DFT results

crystal  system  method  remark  result
loss of one Cl atom from adsorbed RuCl2(CO)3 to the Ru(0001) surface, leaving RuCl(CO)3* and Cl*, at a boron precoverage of 23.6 atoms per nm²  cell cross-section 1.02 nm^2  harmonic transition-state theory on optB88-vdW//rev-vdW-DF2  the same calculation in rev-vdW-DF2 missed its lab check on clean surfaces' barriers; the layer has a lower arrangement that the search missed; the saddle has no imaginary mode on a rigid slab; the search may have missed a lower arrangement of the layer; may be too fast, as any rise to the separated fragments isn't counted; further bonds break past the saddle  log10 of the reaction probability per incident gas molecule at 300 °C 0.0
loss of one F atom from adsorbed MoF5 to the Mo(110) surface, leaving MoF4* and F*, at an oxygen precoverage of 10.7 atoms per nm²  cell cross-section 1.12 nm^2  harmonic transition-state theory on rev-vdW-DF2  this method missed its lab check on clean surfaces' barriers; the layer has a lower arrangement that the search missed; the barrier may be too high, as the path starts above the reactants' lowest state; the layer rearranges into a higher form than its reference, and a lower one may exist; may be too fast, as any rise to the separated fragments isn't counted  log10(reaction probability per collision from the gas) at 300 °C, site blocking by the layer ignored -0.1